Calculated properties

formula & space group & theory & net magnetic moment μ [μB per atom] \\
\hline
FeBi2F8 & C2/m & HSE06 hybrid DFT & 0.36 \\